[r²SCAN+rVV10] hexagonal Mg3NiIn3Ge2 (P-62m), (10-10) surface plane, 12.5-Å-thick slab: work function = 3.9 eV
[r²SCAN+rVV10] trigonal Ba3Ta2CrO9 (P-3m1): volume = 13 Å³/atom
[SG4] hexagonal dihafnium sulfide (P63/mmc), substitutional Y impurity at the Hf site, site fraction 1/16: density of states within about 0.4 eV of the Fermi level = 0.433 states/eV per atom
[TM] rhombohedral HgZn4SeTe4 (R3m), (11-20) surface plane, 8.6-Å-thick slab: electron affinity = 3.7 eV